magnesium zirconium sulfide (Mg2ZrS4) [Cmcm, no. 63] | DFT-r2SCAN | average electron effective mass: 0.39 m_e